Computed values

rhombohedral BaSrPtZn in R3m, #160 by DFT (PBEsol) => resistivity ρ at 300 K 39.2 μΩ·cm